Q: What does hybrid DFT (HSE06) give for AgNi (space group Pm-3m)?
A: The single-crystal elastic constant C44 is 250.8 GPa, the largest atomic spin magnetic moment is 0.272 Bohr magnetons and the Poisson's ratio (Hill) is 0.226.